First-principles data

| crystal | system | functional | remark | alloy formation energy referenced to the corresponding CrOBr and CrOCl sheets [meV per atom] |
|---|---|---|---|---|
| Cr₄O₄Br₃Cl | sheet | PBE+U | doubtful: it includes the strain energy of another functional's geometry | -0.631 |